| formula | symmetry | case | method | remark | result |
|---|---|---|---|---|---|
| gas-phase dissociative ionization e⁻ + ZrH(NHMe)3 → ZrH(NHMe)2⁺ + NHMe + 2 e⁻ | - | - | r²SCAN-D4//ωB97X-D3(BJ) | not checked against measurements | thermochemical reaction threshold ΔE(0 K) 9.76 eV |
| hydrogen-passivated silicon (001) 2×1 surface with one buried C atom just under the reaction site | - | reaction SiCl2(g) + H* → SiHCl2* (insertion in a surface bond) at a surface Si atom, cell cross-section 2.36 nm² parallel to the surface | r²SCAN+rVV10 | - | zero-point energy correction to the activation energy from the adsorbed state -0.02 eV; ZPE correction to the transition state energy, referenced to the separated reactants -0.01 eV; ΔE_ZPE of adsorption, prior to reaction 0.01 eV; zero-point correction to ΔE_rxn, from the separated reactants to the product 0.07 eV |
| ZnCl on W(110) | - | - | rev-vdW-DF2 | - | d(Zn_ads–W_surf), shortest 2.67 Å; d(Cl_ads–W_surf), shortest 2.52 Å; zinc–chlorine bond length in the adsorbate 2.42 Å |
| BaTiO3 (perovskite) | - | pseudomorphic (110) layer, biaxial strain ε∥ = +2%, sp. gr. Cm | HSE06 on r²SCAN+rVV10 geometries | not checked against measurements | calculated energy gap 4.02 eV |
| IGZO (InGaZnO4) | No. 10 | N replacing O, Ga and Zn ordered in rows, charge +1, spin 1, on the O site with 2 Ga and 2 Zn at a mean 1.99 Å, about Cs symmetry, nucleus: Ga with 4 O at 1.84 to 1.88 Å, 2.67 Å from the atom with the most spin | r²SCAN on HSE06 geometries | this charge is never the stable one | ⁶⁹Ga nuclear quadrupole coupling eQV_zz/h -8.10 MHz; spin-up minus spin-down electron count in the atom's Voronoi cell -0.002 electrons |
| gas-phase dissociative ionization e⁻ + GeMe3 → GeMe2⁺ + CH3 + 2 e⁻ | - | - | PBE0-D3(BJ)//ωB97X-D3(BJ) | not checked against measurements | thermochemical reaction threshold ΔE(0 K) 9.86 eV |
| the gas-phase ion-pair formation e⁻ + SF3 → SF2⁺ + F⁻ + e⁻ | - | - | B2GP-PLYP-D3(BJ)//ωB97X-D3(BJ) | not checked against measurements | thermochemical reaction threshold ΔE(0 K) 9.01 eV |
| gas-phase oxidative addition Ir(acac)(cod) + HCl → IrH(acac)(cod)Cl | - | acac: acetylacetonate, cod: 1,5-cyclooctadiene | r²SCAN-D4//ωB97X-D3(BJ) | the same calculation in ωB97M-V missed its lab check on transition metals' reaction enthalpies | enthalpy of reaction at 298 K -69.5 kJ/mol |